| Crystal | System | Method | Remark | Result |
|---|---|---|---|---|
| amorphous InGaZnO4 (a-InGaZnO4) | O atom (bonded to 1 Ga and 2 Zn at 1.82 to 1.98 Å), undefected host, quenched structure no. 5 | r2SCAN | such values missed their lab check; a learned potential made the glass | electric quadrupole coupling constant C_Q of the O-17 nucleus 5.23 MHz; quadrupolar asymmetry 0.32 |
| amorphous In-Ga-Zn oxide (In:Ga:Zn = 1:3:6) | O atom (bonded to 2 Ga and 1 Zn; 3.32 Å from the defect) at an O vacancy holding two H (charge +2; as one H on metal and a hydroxyl; the missing O was bonded to 1 Ga and 3 Zn; nearest metals Ga at 1.7 Å, Zn at 2.0 Å, Zn at 2.1 Å, Zn at 2.4 Å and Ga at 3.3 Å) | HSE06 on r2SCAN geometries | such values missed their lab check; a learned potential made the glass; includes a lasting rearrangement of the glass | electric quadrupole coupling constant C_Q of the O-17 nucleus 5.69 MHz |
| amorphous In-Ga-Zn oxide (In:Ga:Zn = 4:2:3) | O atom (bonded to 3 In and 1 Ga; 3.29 Å from the defect) at interstitial H (charge -1; as a hydroxyl; nearest metals Zn at 2.4 Å, Zn at 2.6 Å, Ga at 2.7 Å, In at 2.8 Å and In at 2.8 Å) | r2SCAN | such values missed their lab check; a learned potential made the glass; metals trap two of the electrons, and in HSE06 such forms are almost never as stable as charge +1 | electric quadrupole coupling constant C_Q of the O-17 nucleus -3.00 MHz; quadrupolar asymmetry 0.45 |
| amorphous In-Ga-Zn oxide (In:Ga:Zn = 2:3:1) | O atom (bonded to 1 In and 2 Ga; 2.77 Å from the defect) at interstitial H (charge -1; as a hydroxyl; nearest metals Ga at 2.3 Å, Ga at 2.4 Å, Ga at 2.5 Å, In at 2.5 Å and In at 2.8 Å) | r2SCAN | such values missed their lab check; a learned potential made the glass; it may ionize in a larger cell; metals trap two of the electrons, and in HSE06 such forms are almost never as stable as charge +1 | electric quadrupole coupling constant C_Q of the O-17 nucleus 4.78 MHz; quadrupolar asymmetry 0.26 |
| amorphous 1:3:2 indium-gallium-zinc oxide | O atom (bonded to 1 In and 2 Ga; 1.66 Å from the defect) at interstitial H (charge +1; as a hydroxyl; nearest metals Ga at 2.4 Å, Ga at 2.5 Å, Ga at 2.5 Å, Ga at 2.7 Å and In at 3.2 Å) | LAK on r2SCAN geometries | such values missed their lab check; a learned potential made the glass; the sign means little, as η is near 1 | electric quadrupole coupling constant C_Q of the O-17 nucleus 3.62 MHz |
| amorphous In2O3 | O atom (bonded to 4 In; 2.83 Å from the defect) at an O vacancy holding two H (charge +2; as one H on metal and a hydroxyl; the missing O was bonded to 4 In; nearest metals In at 1.9 Å, In at 2.2 Å, In at 2.3 Å, In at 2.5 Å and In at 3.7 Å) | HSE06 on r2SCAN geometries | such values missed their lab check; a learned potential made the glass; the sign means little, as η is near 1 | electric quadrupole coupling constant C_Q of the O-17 nucleus 2.89 MHz |
| amorphous In-Ga oxide (In:Ga = 1:1) | O atom (bonded to 1 In and 2 Ga; 3.10 Å from the defect) at an O vacancy holding two H (charge 0; as two H on metals; the missing O was bonded to 1 In and 2 Ga; nearest metals Ga at 1.8 Å, In at 2.1 Å, Ga at 2.9 Å, Ga at 3.0 Å and Ga at 3.3 Å) | LAK on r2SCAN geometries | such values missed their lab check; a learned potential made the glass; includes a lasting rearrangement of the glass | electric quadrupole coupling constant C_Q of the O-17 nucleus 5.29 MHz |
| amorphous 1:1:4 indium-gallium-zinc oxide | O atom (bonded to 1 Ga and 3 Zn; 3.27 Å from the defect) at an O vacancy (charge +2; the missing O was bonded to 1 In and 3 Zn; nearest metals Zn at 2.0 Å, Zn at 2.3 Å, In at 2.4 Å, Zn at 2.6 Å and Zn at 3.3 Å) | r2SCAN | such values missed their lab check; a learned potential made the glass; the sign means little, as η is near 1 | electric quadrupole coupling constant C_Q of the O-17 nucleus -2.75 MHz; quadrupolar asymmetry 0.92 |
| amorphous oxide of In and Zn in the atomic ratio 1:1 | O atom (bonded to 2 In and 2 Zn; 2.84 Å from the defect) at an O vacancy holding one H (charge +1; as H on metal; the missing O was bonded to 1 In and 3 Zn; nearest metals Zn at 1.9 Å, In at 1.9 Å, Zn at 2.1 Å, Zn at 2.6 Å and Zn at 3.3 Å) | r2SCAN | such values missed their lab check; a learned potential made the glass | electric quadrupole coupling constant C_Q of the O-17 nucleus -2.81 MHz; quadrupolar asymmetry 0.35 |
| amorphous 1:2:1 indium-gallium-zinc oxide | O atom (bonded to 2 In and 1 Ga; to 2 In and 2 Ga without the defect; 2.52 Å from the defect) at interstitial H (charge -1; as a hydroxyl; nearest metals Ga at 2.4 Å, In at 2.5 Å, Ga at 2.8 Å, Ga at 2.9 Å and In at 3.0 Å) | HSE06 on r2SCAN geometries | such values missed their lab check; a learned potential made the glass; it may ionize in a larger cell; metals trap two of the electrons, and in HSE06 such forms are almost never as stable as charge +1; includes a lasting rearrangement of the glass | electric quadrupole coupling constant C_Q of the O-17 nucleus 4.84 MHz |
| amorphous oxide of Ga and Zn in the atomic ratio 1:2 | O atom (bonded to 1 Ga and 2 Zn at 1.79 to 2.01 Å), undefected host, quenched structure no. 2 | LAK on r2SCAN geometries | such values missed their lab check; a learned potential made the glass | electric quadrupole coupling constant C_Q of the O-17 nucleus 4.65 MHz |
| amorphous oxide of In and Ga in the atomic ratio 2:1 | O atom (bonded to 3 In and 1 Ga; 3.42 Å from the defect) at an O vacancy (charge 0; the missing O was bonded to 1 In and 2 Ga; nearest metals Ga at 2.0 Å, In at 2.1 Å, Ga at 2.3 Å, In at 2.4 Å and In at 3.2 Å) | LAK on r2SCAN geometries | such values missed their lab check; a learned potential made the glass | electric quadrupole coupling constant C_Q of the O-17 nucleus 1.44 MHz |
| amorphous 3:1:2 indium-gallium-zinc oxide | O atom (bonded to 3 In and 1 Ga; 3.93 Å from the defect) at an O vacancy (charge +2; the missing O was bonded to 2 In and 1 Ga; nearest metals In at 2.2 Å, In at 2.5 Å, Ga at 3.0 Å, Ga at 3.1 Å and In at 3.3 Å) | r2SCAN | such values missed their lab check; a learned potential made the glass; includes a lasting rearrangement of the glass | electric quadrupole coupling constant C_Q of the O-17 nucleus 3.19 MHz; quadrupolar asymmetry 0.43 |
| amorphous In-Ga-Zn oxide (In:Ga:Zn = 1:4:1) | O atom (bonded to 1 In and 2 Ga at 1.81 to 2.10 Å), defect-free, quenched sample 1 | LAK on r2SCAN geometries | such values missed their lab check; a learned potential made the glass | electric quadrupole coupling constant C_Q of the O-17 nucleus 5.27 MHz |
| amorphous oxide of Ga and Zn in the atomic ratio 2:1 | O atom (bonded to 3 Ga; 3.22 Å from the defect) at an O vacancy (charge +2; the missing O was bonded to 2 Ga and 1 Zn; nearest metals Zn at 2.6 Å, Ga at 2.9 Å, Ga at 3.0 Å, Ga at 3.1 Å and Ga at 3.2 Å) | LAK on r2SCAN geometries | such values missed their lab check; a learned potential made the glass | electric quadrupole coupling constant C_Q of the O-17 nucleus 5.44 MHz |